compound	space group	system	functional	remark	result
hydroxylated (0001) face of hexagonal-phase La₂O₃ in a rearranged configuration with OH, after exchanging 7.5 OH per square nanometer for chlorine	-	reaction OH(surface) + 1/2 Cl2(g) → Cl(surface) + 1/2 O2(g) + 1/2 H2(g), simulation cell with a 1.20 nm² cross-section parallel to the surface	HSE06//r2SCAN+rVV10	not checked against measurements; a rebuilt layer, which a real surface needn't reach	mean energy of reaction for building up this coverage from zero 0.90 eV
Ag_Ti in a-Ti₄₂Si₈N₅₀	-	site average	RPBE on r2SCAN geometries	not checked against measurements; a learned potential made the glass; some hops differ from the host atom's; other atoms move most in some hops; sites were chosen for an easy hop of the host's atom	ΔEa vs Ti self-diffusion, vacancy hop (barrier difference − binding) -0.64 eV
amorphous InGaZnO4 (cooled at 3 K/ps)	-	Ga atom (bonded to 4 O; 3.91 Å from the defect) at an O vacancy holding two H (charge +2; as one H on metal and a hydroxyl; the missing O was bonded to 2 In and 1 Ga; nearest metals Ga at 1.9 Å, In at 2.0 Å, In at 2.3 Å, Ga at 3.3 Å and Zn at 3.6 Å)	r²SCAN	such values missed their lab check; a learned potential made the glass	C_Q(⁷¹Ga) -17.7 MHz; quadrupole asymmetry parameter η 0.75
gas-phase bond fission of HfOF yielding HfO + F	-	-	B2GP-PLYP-D3(BJ)//ωB97X-D3(BJ)	not checked against measurements	BDE at 0 K 5.78 eV
wurtzite ZnO with Li on 16.7% of the cation sites and In on 16.7% of the cation sites	-	stress-free, one quasi-random Zn32Li8In8O48 cell, single domain	r²SCAN	not checked against measurements	piezoelectric stress coefficient e33 2.08 C/m2; piezoelectric stress coefficient e31 -0.73 C/m2; piezoelectric stress coefficient e15 -0.52 C/m2; e31,f -2.21 C/m2
atomic Cl adsorbed on hydroxylated bixbyite Y2O3(111), with 3.1 bridging OH per nm²	-	at an adsorbate coverage of 0.52 per square nanometre	r2SCAN+rVV10	the gap nearly closes, so it's sensitive to the cell and method	shortest bond from adsorbate Cl to surface Y 2.98 Å
SiH on CsCl-type RuSi(110) terminated by both Ru and Si	-	-	RPBE//rev-vdW-DF2	the same calculation in rev-vdW-DF2 missed its lab check	ΔEf [SiH₄(g)/H₂(g) reference] -0.09 eV
SiO₂ on pseudomorphic Si₀.₇₅Ge₀.₂₅(110) with the in-plane lattice constant of Si	-	Si dangling bond (backed by three Si, a centre of the Pb family) near the interface, 1.0 Å from interface 1 on the Si₀.₇₅Ge₀.₂₅ side	HSE06	one site in one model	total spin magnetic moment (q = -1) 0.00 Bohr magnetons; Si–Si bond length, the shortest bond of the Si atom, in charge state -1 2.347 Å; IAO charge of the Si atom, charge state -1 -0.35 e
near-interface O vacancy in Al₂O₃/GaN(0001)	-	0.8 Å into the amorphous Al2O3 from interface 1, the Ga face, (0001), of GaN against Al2O3, total charge +1, reaction: H in the O vacancy → the vacancy + H on a nearby anion	r2SCAN + harmonic transition-state theory	one path at one site in one model; the products have a lower arrangement; only H's modes are counted; no tunnelling; not checked against measurements	kinetic isotope effect on the reverse rate constant, kH/kD, at 125 °C 4.8; kinetic isotope effect on the reverse rate constant, kH/kD, at 400 °C 2.7
hydroxylated m-ZrO₂(1̄11) with 4.5 bridging OH/nm²	-	(1-ethyl-1,4-cyclohexadiene)(ethylbenzene)ruthenium adsorbed, cell footprint 1.33 nm²	r2SCAN+rVV10	-	closest C···Zr contact, C of the molecule to Zr of the surface 3.07 Å; net Bader charge of the adsorbed molecule 0.01 e
polar orthorhombic Hf₀.₅Zr₀.₅O₂ (space group 29) with cation-site Ca at 6.25% and compensating O vacancies on 3.12% of the O sublattice	-	(001) epitaxial film, 0% biaxial strain, alloy modeled by one Hf₁₅Zr₁₅Ca₂O₆₂ SQS	LDA	not checked against measurements	a-axis lattice parameter 5.201 Å; lattice constant b 5.002 Å; cell parameter c 5.055 Å
post-reaction complex of the ligand exchange BCl₃ + AlH₃ → BHCl₂ + AlH₂Cl in the gas phase	-	singlet state	ωB97X-D3(BJ)	-	Al–Cl separation for the bond created by the reaction 2.08 Å; Al–Cl Mayer BO (bond made in the reaction) 1.22
gaseous AlMe2(Me-amd)	-	name: (N,N'-dimethylacetamidinato)dimethylaluminium	B2GP-PLYP-D3(BJ)//ωB97X-D3(BJ)	not checked against measurements; the ion is at best metastable; a dipole-bound anion wouldn't show in this basis	EA_ad -0.72 eV
Ce-doped t-Hf₀.₅Zr₀.₅O₂ (P42/nmc, 18.8% Ce on cation sites)	-	0 GPa, Hf₁₃Zr₁₃Ce₆O₆₄ quasirandom supercell, single configuration	PBEsol	the tetragonal cell is distorted, and is tetragonal only on average	min(apc, bpc, cpc) 5.147 Å; intermediate pseudocubic lattice parameter 5.148 Å; maximum pseudocubic lattice parameter 5.211 Å
reaction H2* + Cl* → HCl* + H* on Si/Ti-terminated C54-TiSi2(131) (axes a < b < c)	-	-	RPBE//rev-vdW-DF2	freeing the products takes more than this barrier; a reactant or product has no intact minimum	barrier height from the separately adsorbed reactants 1.58 eV
freestanding (001)-oriented film of θ-phase Al₂O₃ (C2/m, 7 cation layers thick)	-	Miller indices referred to a 11.8 × 2.9 × 5.6 Å cell, clean surface	r2SCAN+rVV10	not checked against measurements	⟨d_bond⟩ in cation layer 1 from the higher-E_vac face 1.839 Å; ⟨d_bond⟩ in cation layer 2 from the higher-E_vac face 1.839 Å; ⟨d_bond⟩ in cation layer 3 from the higher-E_vac face 1.846 Å; ⟨d_bond⟩ in cation layer 4 from the higher-E_vac face 1.849 Å; ⟨d_bond⟩ in cation layer 5 from the higher-E_vac face 1.851 Å; ⟨d_bond⟩ in cation layer 6 from the higher-E_vac face 1.833 Å
clean copper (111) surface	-	reaction [CH3S]* + HfCl4 → Cl* + [CH3S]HfCl3 at a full inhibitor layer of methanethiol (bound by MeSH → CH3S* + ½ H2; 6.1 per nm²), less one molecule per cell,, cell footprint 1.48 nm²	optB88-vdW//r2SCAN+rVV10	not checked against measurements	reaction energy from the separated reactants to the separated products 0.63 eV
CH₃C(CH₂)C(CH₃)CHO* → CH₃C(CH)C(CH₃)CHO* + H* on Ru(101̄5)	-	-	rev-vdW-DF2	-	C-H separation at the saddle point for the dissociating bond 1.66 Å; magnitude of the imaginary vibrational wavenumber at the saddle point, slab kept rigid 926 cm⁻¹; net adsorbate charge at the transition state from Bader analysis -0.70 e; zero-point energy contribution to the forward activation barrier -0.16 eV
attack of HF(aq) that breaks the Si–N bond of Si(NH₂)₃-NHSiH₃ (a cluster representing silicon nitride)	-	with 3 extra explicit water molecules and 1 M etchant, via an associative route	PBE0-D3(BJ)/SMD//B3LYP-D4	this method missed its lab check; probably overstates the barrier, as another protonated group would leave first; ωB97M-V's Si-N barriers are far below those from measured etch rates	Δ‡G at 25 °C (greatest increase from the reactants or any preceding local minimum) 56.7 kJ mol⁻¹; common logarithm of the transition-state theory (TST) rate per bond per second in 1 molar etchant at 25 °C 2.9
WS2	-	recoiling S atom, 2H polytype, bonded to 3 W, 150-atom cell at 0 K, at r2SCAN+rVV10's lattice, kicked about 3° off the line of one of its bonds, away from that neighbour, 98° from pointing at a bonded neighbour, 133° from the c axis, on a line that passes 0.3 Å from the S atom 4.8 Å ahead, one trajectory after a recoil of 9.95 eV	r2SCAN molecular dynamics	-	PKA kinetic energy at t = 442.77 fs 0.17 eV; PKA kinetic energy at t = 665.71 fs 0.04 eV
hafnium monosilicide(201) surface	Pnma, orthorhombic	outer planes as cut: Si/Si/HfSi/Hf at depths of 0.0/0.3/0.9/1.5 Å, axes: 6.9 × 3.8 × 5.2 Å	optB88-vdW//rev-vdW-DF2	not checked against measurements	vacuum work function 4.8 eV
Ni vacancy on Si-terminated fluorite NiSi2(111)	-	bulk-terminated, minimum-surface-energy termination	PBEsol + transition-state theory with r2SCAN vibrations	the same calculation in r2SCAN missed its lab check on pure metals' adatoms; a lower path may exist; a lower form of the defect may exist; this ideal face wouldn't be stable in equilibrium	log10 D_defect (cm²/s) at 300 °C -16.7
gas-phase reaction SiH2Me2 → SiMe2 + H2	-	-	transition-state theory on CCSD(T)//PBE0-D3(BJ)	not checked against measurements	log10(k∞/s⁻¹) at 200 °C -17.2; log10(k∞/s⁻¹) at 300 °C -11.8; log10(k∞/s⁻¹) at 400 °C -8.0
wurtzite Al0.83Sc0.17N with Y on 12.5% of the cation sites	-	stress-free, one quasi-random Al34Sc8Y6N48 cell, single domain	PBEsol	not checked against measurements	piezoelectric stress coefficient e33 2.41 C/m2; piezoelectric stress coefficient e31 -0.77 C/m2; piezoelectric stress coefficient e15 -0.32 C/m2; e31,f -2.21 C/m2